Computed values

crystal  space group  system  theory  remark  result
trigonal TiSiC2  P3m1, No. 156  antimony-for-silicon substitution (Sb_Si) (site 1 of 2), 1 in 8  WC  doubtful  total magnetic moment per cell 0.010 μ_B; largest local magnetic moment (spin contribution) 0.001 μ_B
monoclinic GaAlIn3As5  Cm, No. 8  -  DFT-PBEsol  -  E_form -0.26 eV/atom
InGaAl2Sb4  Pm  -  DFT-PBEsol  -  a-axis length 7.636 Å; lattice constant b 4.417 Å; cell length c 7.647 Å
orthorhombic AlScYN3  Pmmm, No. 47  -  DFT (LDA)  -  orientationally averaged effective hole mass (harmonic average) 0.382 m0
ScAlO3  R-3  -  DFT-r2SCAN  -  E_form -3.56 eV/atom
WMoAl10  P312  neutral Al vacancy (site 3 of 5), 36-atom cell  DFT-PBE  -  average outward displacement of the defect's nearest neighbors -0.024 Å; displacement d_max of the most displaced host atom 0.140 Å
tetragonal Ga2NAs  P-4m2, No. 115  neutral gallium monovacancy (V_Ga), 32-atom cell, from the pure elements  PET-MAD-S 1.6 (machine-learned potential)  -  defect formation energy 1.57 eV
Ru2NbTi  -  (110)-oriented slab, about 9 Å thick, with Co for the outermost Ru  DFT-PBEsol  -  workfunction 4.18 eV
vacancy-ordered double perovskite SnRb2Cl6  -  neutral rubidium monovacancy (V_Rb), 36-atom cell  rSCAN  -  total magnetic moment per cell 1 μ_B; largest local magnetic moment (spin contribution) 0.036 μ_B
trigonal Al3Ga2InP6  P31m, No. 157  -  DFT-r2SCAN  doubtful: it includes the strain energy of another functional's geometry  E_form -0.60 eV/atom
chalcopyrite GaCuS2  I-42d, No. 122  (110) face, 7.5 Å film  DFT-PBEsol  -  electron affinity 3.89 eV
WMo6  C2/m  (100) surface, 9.0 Å film  DFT-r2SCAN  -  workfunction 3.98 eV
Bi4Sb2Te3S6  -  sheet  BLYP  doubtful: it includes the strain energy of another functional's geometry  E_form -0.16 eV/atom
rhombohedral Sb2SSeTe  R3m, No. 160  nanosheet, 2 layers  PBE+D3(BJ)  -  energy of cleavage 0.51 J/m2
CdZnTe2  R3m  -  bond-order (force field)  -  volume 30.7 Å³/atom
CdZn2SeTe2  P3m1  -  DFT-PBEsol  -  E_form -0.43 eV/atom